Computed values

Within transition-state theory on rev-vdW-DF2//r2SCAN+rVV10, the reaction O-W(NtBu)2(NMe2)* + H2O2 → O-W(NtBu)2(OOH)* + HNMe2 (co-reactant's ligand exchange; following O-H* + W(NtBu)2(NMe2)2 → O-W(NtBu)2(NMe2)* + HNMe2; the grafted W is bonded to one O of the surface) on α-cristobalite SiO2(101) with 4.9 single silanols per nm² (1.63 nm² cell) (remark: r2SCAN+rVV10 missed its lab check on barriers; the products lie above the transition state) is found to have a log10 of the rate constant (s⁻¹) for reaction from the adsorbed state at 300 °C of 7.9 and a log10 of the rate constant (s⁻¹) for reaction from the adsorbed state at 400 °C of 8.5.